When an ordered monolayer of the carboxylic acid C8H8O2 (R-COOH → RCOO* + H*, R = benzyl, H* on a surface anion) on clean wurtzite ZnO(10-10) (areal density 2.98 nm⁻², 1-molecule supercell) is calculated with optB88-vdW on rev-vdW-DF2 geometries (remark: not checked against measurements), the energy change per molecule on reaction of the gas with the uncoated surface (negative if energy is released) is -2.96 eV.
When an ordered monolayer of the silanetriol C4H12O3Si (O-H* + R-Si(OH)3 → O-Si(OH)2R* + H2O, R = butyl) on hydroxylated rutile SnO2(110), with 4.7 terminal OH and 4.7 bridging OH per nm² (3.11 molecules per nm², 2 per cell) is calculated with BEEF-vdW on rev-vdW-DF2 geometries (remark: not checked against measurements; sensitive to the slab's thickness; the silanes aren't cross-linked; includes a rearrangement of the surface), the energy change per molecule on reaction of the gas with the uncoated surface (negative if energy is released) is -0.44 eV.
When an ordered monolayer of the thiol C10H5F17S (R-SH → RS* + ½ H2, R = 1H,1H,2H,2H-perfluorodecyl) on clean Al(111) (areal density 2.42 nm⁻², 1-molecule supercell) is calculated with BEEF-vdW on rev-vdW-DF2 geometries (remark: not checked against measurements; a thicker slab binds a little more weakly), the energy change per molecule on reaction of the gas with the uncoated surface (negative if energy is released) is -1.84 eV.
When an ordered monolayer of the alcohol C18H38O (R-OH → RO* + H*, R = octadecyl, H* on a surface anion) on bare tetragonal SrTiO3(001), SrO-ended (areal density 3.3 nm⁻², 1-molecule supercell) is calculated with r2SCAN+rVV10 on rev-vdW-DF2 geometries (remark: not checked against measurements), the energy change per molecule on reaction of the gas with the uncoated surface (negative if energy is released) is -2.88 eV.
When an ordered monolayer of the carboxylic acid C13H10O2 (R-COOH → RCOO* + ½ H2, R = biphenyl-4-yl) on clean Pt(111) (areal density 4.28 nm⁻², 2-molecule supercell) is calculated with optB88-vdW on rev-vdW-DF2 geometries (remark: not checked against measurements), the energy change per molecule on reaction of the gas with the uncoated surface (negative if energy is released) is -1.19 eV.
When an ordered monolayer of the thiol C6H5F9S (R-SH → RS* + ½ H2, R = 1H,1H,2H,2H-perfluorohexyl) on bare Ir(111) (2.24 molecules per nm², 1 per cell) is calculated with optB88-vdW on rev-vdW-DF2 geometries (remark: not checked against measurements; a thicker slab probably binds a little more strongly), the energy change per molecule on reaction of the gas with the uncoated surface (negative if energy is released) is -2.32 eV.
We ran optB88-vdW on rev-vdW-DF2 geometries on an ordered monolayer of the thiol C6HF5S (R-SH → RS* + ½ H2, R = pentafluorophenyl) on clean Cu(100) (areal density 3.94 nm⁻², 2-molecule supercell) (remark: not checked against measurements; without the metal adatoms that real thiolates bind) and found that its energy change per molecule on reaction of the gas with the uncoated surface (negative if energy is released) is -1.93 eV.
When an ordered monolayer of the thiol C11H25NS (R-SH → RS* + ½ H2, R = 11-aminoundecyl) on bare Rh(111) (5.36 molecules per nm², 1 per cell) is calculated with optB88-vdW on rev-vdW-DF2 geometries (remark: not checked against measurements), the energy change per molecule on reaction of the gas with the uncoated surface (negative if energy is released) is -3.10 eV.
We ran r2SCAN+rVV10 on rev-vdW-DF2 geometries on an ordered monolayer of the phosphonic acid C6H6F9O3P (R-PO(OH)2 → RPO3H* + H*, R = 1H,1H,2H,2H-perfluorohexyl, H* on a surface anion) on rutile TiO₂, clean (110) surface (areal density 2.09 nm⁻², 2-molecule supercell) (remark: not checked against measurements; sensitive to the slab's thickness) and found that its energy change per molecule on reaction of the gas with the uncoated surface (negative if energy is released) is -3.46 eV.
When an ordered monolayer of the aminosilane C8H21NSi (O-H* + R-SiMe2(NMe2) → O-SiMe2R* + HNMe2, R = butyl) on Si(111), with one OH on each top Si atom (2.23 molecules per nm², 2 per cell) is calculated with optB88-vdW on rev-vdW-DF2 geometries (remark: not checked against measurements), the energy change per molecule on reaction of the gas with the uncoated surface (negative if energy is released) is -1.27 eV.
We ran r2SCAN+rVV10 on rev-vdW-DF2 geometries on an ordered monolayer of the aminosilane C12H29NSi (O-H* + R-SiMe2(NMe2) → O-SiMe2R* + HNMe2, R = octyl) on m-HfO₂(001) (hydroxylated, 7.6 bridging OH per nm²) (areal density 2.53 nm⁻², 2-molecule supercell) (remark: not checked against measurements) and found that its energy change per molecule on reaction of the gas with the uncoated surface (negative if energy is released) is -1.35 eV.
When an ordered monolayer of the sulfonic acid C6H6O3S (R-SO3H → RSO3* + ½ H2, R = phenyl) on clean Ni(111) (areal density 4.81 nm⁻², 2-molecule supercell) is calculated with optB88-vdW on rev-vdW-DF2 geometries (remark: not checked against measurements), the energy change per molecule on reaction of the gas with the uncoated surface (negative if energy is released) is -1.58 eV.